Calculated properties

Calculations on polar o-ZrO$_{2}$ co-doped on the cation sublattice with Lu (12.5%) and Ta (12.5%) (stress-free, one quasi-random Zr24Lu4Ta4O64 cell) with DFT-r2SCAN yield a tr(ε^S)/3 (static, relative) of 26.2, a static relative permittivity ε$_{r}$ along the long axis a at constant strain of 22.2, a static dielectric constant along b at fixed strain of 28.7 and an ε$_{33}$^S (static, polar axis c) of 27.6.
With DFT (LDA), we obtain for anatase (TiO$_{2}$)_8 containing 1 substitutional Te at Ti positions (stress-free, space group P-42m, the ideal anatase cell's axes a ≤ b, single domain at 0 K and fixed strain) (remark: the same calculation in r2SCAN+rVV10 missed its lab check; functionals disagree on whether it's polar; the gap is narrow, which makes responses unsure) a mean zero-frequency dielectric permittivity ε(0) of 76.7, a static dielectric constant along a of 96.5, a static dielectric tensor component ε$_{bb}$ of 96.5 and a c-axis static dielectric constant of 37.1.
With DFT (LDA), we obtain for (Y, Al) co-substituted perovskite CaTiO$_{3}$ (2 Y on Ca sites and 2 Al on Ti sites per 8 formula units) (one quasi-random cell, stress-free, space group P1, pseudocubic axes a ≤ b ≤ c, single domain at 0 K and fixed strain) (remark: the same calculation in r2SCAN+rVV10 missed its lab check; the perovskite cell's tilts and polarity may come from its cation order; the cell is polar, so this may be a frozen ferroelectric's response; r2SCAN+rVV10 overestimates undoped CaTiO3's permittivity) a mean zero-frequency dielectric permittivity ε(0) of 59.7, a static dielectric constant along a of 58.8, a static dielectric tensor component ε$_{bb}$ of 65.5 and a c-axis static dielectric constant of 54.9.
Calculations on Ti-doped t-HfO$_{2}$ (P42/nmc, 6.25% Ti on cation sites) (clamped to the polar phase's (111) plane at +1% biaxial strain, in its own lowest orientation, one quasi-random Hf30Ti2O64 cell) with DFT-r2SCAN (remark: the same calculation in r2SCAN+rVV10 missed its lab check; the tetragonal cell is distorted, and is tetragonal only on average) yield a tr(ε^S)/3 (static, relative) of 56.2, a strain-clamped static relative permittivity normal to the film, c axis at about 55° to the normal of 65.6, a lowest principal static κ at fixed strain of 18.5, an ε$_{2}$^S (static, ε$_{1}$^S ≤ ε$_{2}$^S ≤ ε$_{3}$^S, principal values) of 48.5 and an ε$_{max}$^S (static, largest principal value) of 101.6.
Calculations on a rutile-based superlattice of TiO$_{2}$ and ZrO$_{2}$ layered parallel to the (100) plane (5 and 1 cation planes in turn, stress-free, space group P2, the ideal rutile cell's axes, single domain at 0 K and fixed strain) with DFT-PBEsol (remark: the same calculation in r2SCAN+rVV10 missed its lab check; the rutile cell can't hold a distortion that may lower it; functionals disagree on how polar it is; the cell is polar, so this may be a frozen ferroelectric's response; undoped rutile TiO2 comes out much too soft) yield a mean zero-frequency dielectric permittivity ε(0) of 113, an out-of-plane static dielectric constant of 102, a static dielectric constant along a of 102, a static dielectric tensor component ε$_{bb}$ of 117 and a c-axis static dielectric constant of 121.
With DFT-HSE06, we obtain for Sc,F-codoped monoclinic ZrO$_{2}$ (P21/c) with Sc on 12.5% of cation sites and F on 6.25% of anion sites (stress-free, one quasi-random Zr28Sc4O60F4 cell) a tr(ε^S)/3 (static, relative) of 18.3, a lowest principal static κ at fixed strain of 15.9, an ε$_{2}$^S (static, ε$_{1}$^S ≤ ε$_{2}$^S ≤ ε$_{3}$^S, principal values) of 19.2 and an ε$_{max}$^S (static, largest principal value) of 19.8.
With DFT (LDA), we obtain for tetragonal Hf$_{0.5}$Zr$_{0.5}$O$_{2}$:Ge,Ti (P42/nmc, 6.25% Ge and 6.25% Ti relative to all cations) (stress-free, one quasi-random Hf14Zr14Ge2Ti2O64 cell) (remark: the same calculation in r2SCAN+rVV10 missed its lab check; the tetragonal cell is distorted, and is tetragonal only on average; the cell is held, and may deform if free; functionals disagree widely; the atoms moved further after the cell was relaxed, which leaves some stress) a tr(ε^S)/3 (static, relative) of 40.7, a lowest principal static κ at fixed strain of 20.5, an ε$_{2}$^S (static, ε$_{1}$^S ≤ ε$_{2}$^S ≤ ε$_{3}$^S, principal values) of 48.4 and an ε$_{max}$^S (static, largest principal value) of 53.2.
With DFT (LDA), we obtain for m-phase HfO$_{2}$ (P21/c) containing indium at 12.5% and tantalum at 12.5% of all cations (stress-free, one quasi-random Hf24In4Ta4O64 cell) a tr(ε^S)/3 (static, relative) of 18.4, a lowest principal static κ at fixed strain of 14.9, an ε$_{2}$^S (static, ε$_{1}$^S ≤ ε$_{2}$^S ≤ ε$_{3}$^S, principal values) of 19.4 and an ε$_{max}$^S (static, largest principal value) of 20.9.